{"compound": "vacancy–substitutional complex V_S–Re_Mo in a freestanding 2H-MoS₂ sheet", "method": "HSE06 hybrid DFT", "remark": "a hybrid suits the metal reservoir poorly; a lower bound, as the guest's own compounds aren't counted; not checked against measurements", "formation energy E_f of the neutral defect in the Mo-rich limit, relative to hcp Re [eV]": 2.39, "formation energy E_f of the neutral defect in the S-rich limit, relative to hcp Re [eV]": 0.93}
{"compound": "interstitial H inside the layer in free-standing monolayer 2H-WSe2", "method": "HSE06 hybrid DFT", "remark": "not checked against measurements", "neutral defect formation energy referenced to H₂ gas [eV]": 1.45}
{"compound": "antimony adatom on a free-standing trigonal-prismatic (2H) WS₂ monolayer", "method": "r²SCAN+rVV10", "remark": "not checked against measurements", "neutral-state formation energy with the Sb chemical potential set to elemental solid Sb [eV]": 2.56}